First-principles data

[r²SCAN] La2Pd2Cu (C2/m), Ag substituting for Cu, 1 in 6: DOS within ~0.4 eV of EF = 0.712 states/eV per atom
[rev-vdW-DF2] Zr4Se3Te5 (Pm), sheet, 1 layer: DOS within ~0.2 eV of EF = 0.277 states/eV per atom
[PBEsol+D3(BJ)] cadmium germanium nitride (I-42d, No. 122), (110) slab, slab thickness = 6.9 Å: electron affinity (EA) = 4.57 eV
[BLYP] intermetallic Nb2Co2In (P4/mbm, No. 127), (101) slab, slab thickness = 7.0 Å (remark: doubtful: it includes the strain energy of another functional's geometry): surface energy per unit area = 1.49 J/m^2
[HSE] intermetallic V2RhPt3 (Pmm2, No. 25), (110) slab, slab thickness = 6.6 Å: DOS within ~0.2 eV of EF = 0.588 states/eV per atom
[r²SCAN] ordered W0.875Mo0.125 (R-3m, No. 166): DOS within ~0.4 eV of EF = 0.440 states/eV per atom
[r2SCAN+D3(BJ)] Ti3Te2Se (C2/m): mean nearest-neighbour (NN) distance of tellurium for a coordination number of 5 = 2.803 angstrom, mean nearest-neighbour (NN) distance of selenium for a coordination number of 5 = 2.620 angstrom
[GGA-PBEsol] intermetallic MgHfNiZn (F-43m, No. 216), (110) slab, slab thickness = 6.7 Å: DOS within ~0.2 eV of EF = 0.822 states/eV per atom
[HISS] ytterbium silicide (Yb5Si3) (P63/mcm, No. 193), (10-11) slab, slab thickness = 11.9 Å (remark: doubtful: it includes the strain energy of another functional's geometry): surface energy per unit area = 0.57 J/m^2
[r²SCAN] titanium cobalt arsenide (TiCoAs) (Pnma, No. 62), zirconium-on-titanium substitution, 1 in every 8 substituted: substitutional energy = -0.08 eV
[TM] intermetallic Nb5Ir7 (Pmm2, No. 25), tantalum-on-niobium substitution (site 2 of 3), 10% Ta doping: DOS within ~0.4 eV of EF = 0.805 states/eV per atom
[GGA-PBEsol] Ga3Al2P4Sb (Imm2, No. 44), (010) slab, slab thickness = 5.9 Å: surface energy per unit area = 0.86 J/m^2
[DD-r2SCANH] lithium lutetium palladium germanide (LiLuPdGe) (F-43m, No. 216): computed largest eigenvalue gap in the neighborhood of the Fermi level = 0.590 eV, computed electronic gap between occupied and empty levels = 0.590 eV
[vdW-DF-C09] intermetallic Sr2Au6Zn3 (R-3c, No. 167), neutral oxygen in an interstitial position, 44 atoms per supercell: DOS within ~0.4 eV of EF = 0.329 states/eV per atom
[HSE12] calcium gallium phosphide (Ca4GaP) (P4/mmm, No. 123), aluminum-on-gallium substitution, 12.5% Al doping: DOS within ~0.4 eV of EF = 0.242 states/eV per atom
[GGA-PBEsol] intermetallic LaIrZn (Pnma, No. 62), (010) slab, slab thickness = 8.3 Å: surface energy per unit area = 1.25 J/m^2
[PET-OMat-S (machine-learned potential)] Ce2Mn3FeGe4 (C222): mean atomic volume = 17.2 Å3/atom
[HSEsol] intermetallic LaZr2Ir2 (I4/mmm, No. 139), neutral iridium self-interstitial, 25 atoms per supercell: DOS within ~0.4 eV of EF = 0.562 states/eV per atom
[GGA-PBEsol] intermetallic VFe6Ga (P4/mmm, No. 123), cadmium-on-gallium substitution, 1 in every 4 substituted (remark: doubtful): substitutional energy = 2.11 eV
[HSE12s] intermetallic Sc3VRu4 (P4/mmm, No. 123): DOS within ~0.4 eV of EF = 0.341 states/eV per atom
[HSEsol] U2Co2Al (P4/mbm): DOS within ~0.2 eV of EF = 0.604 states/eV per atom
[HSE] cesium magnesium cadmium arsenide (CsMg2Cd2As3) (Pmmm, No. 47), neutral arsenic self-interstitial, 32 atoms per supercell: computed largest eigenvalue gap in the neighborhood of the Fermi level = 0.518 eV, computed electronic gap between occupied and empty levels = 0.000 eV
[rVV10] titanium hafnium tantalum selenide (TiHfTaSe6) (Cm, No. 8), two-dimensional crystal, 1-layer: DOS within ~0.2 eV of EF = 0.457 states/eV per atom
[MACE-MPA-0 (machine-learned potential)] intermetallic CaLa3Pt2 (Pmc21, No. 26), neutral lanthanum antisite on the calcium site, 24-atom cell, chemical potentials of the pure elements: ΔEf = -0.07 eV